Within GGA-PBEsol, ordered Hf0.5Zr0.5O2 (Pc) is found to have a mean bond length at the Zr site for 7-fold coordination of 2.155 Å and a mean bond length at the Hf site for 7-fold coordination of 2.142 Å.